[SevenNet-0 (machine-learned potential)] Sn2AgScSe4 (space group #10), neutral Sn-site vacancy (V_Sn) (site 1 of 2), 32 atoms per supercell, pure elements as reference: defect formation enthalpy ΔHf = 0.08 eV
[PBEsol] Ga3In3N4As2 (space group #8), neutral Ga-on-In antisite (Ga_In) (next to 1 N), 36 atoms per supercell, pure elements as reference: defect formation enthalpy ΔHf = -0.99 eV
[PBEsol] Ga2Mg3GeO8 (space group #8), neutral O-site vacancy (V_O) (site 1 of 8), 28 atoms per supercell, pure elements as reference: defect formation enthalpy ΔHf = 4.41 eV
[r2SCAN] Mo3TiS6Se2 (space group #25), neutral S-site vacancy (V_S) (next to 2 Mo and 1 Ti), 24 atoms per supercell, pure elements as reference (remark: doubtful: it includes the strain energy of another functional's geometry): defect formation enthalpy ΔHf = 2.26 eV
[SG4] SnHfS2 (space group #166), neutral Sn-site vacancy (V_Sn), 36 atoms per supercell, pure elements as reference (remark: doubtful: it includes the strain energy of another functional's geometry): defect formation enthalpy ΔHf = 0.33 eV
[PBEsol] MoWV6 (space group #38), neutral Mo-site vacancy (v_Mo), 32 atoms per supercell, pure elements as reference: defect formation enthalpy ΔHf = 3.59 eV
[PET-OMat-S (machine-learned potential)] TiNb4TaC3 (space group #8), neutral Nb-site vacancy (V_Nb) (site 2 of 4), 36 atoms per supercell, pure elements as reference: defect formation enthalpy ΔHf = 4.29 eV
[vdW-DF2] Y2O2BrI (space group #99), neutral Br-site vacancy (V_Br), 48 atoms per supercell, pure elements as reference (remark: doubtful: it includes the strain energy of another functional's geometry): defect formation enthalpy ΔHf = 4.40 eV
[SevenNet-l3i5 (machine-learned potential)] Zn6Au6Ca (space group #12), neutral Zn-site vacancy (V_Zn) (site 1 of 2), 26 atoms per supercell, pure elements as reference: defect formation enthalpy ΔHf = 0.66 eV
[PBEsol] SnGe7SeTe7 (space group P1), neutral Ge vacancy (site 6 of 7), 32-atom cell, from the pure elements: defect formation enthalpy ΔHf = 0.56 eV
[HSE06] Al5P2AsSb2 (space group #44), neutral As-on-P antisite (As_P), 70 atoms per supercell, pure elements as reference: defect formation enthalpy ΔHf = 0.12 eV
[r2SCAN] KRbI2O6 (space group #6), neutral O-site vacancy (V_O) (3-fold site), 30 atoms per supercell, pure elements as reference (remark: doubtful: two programs disagree under PBEsol): defect formation enthalpy ΔHf = 1.62 eV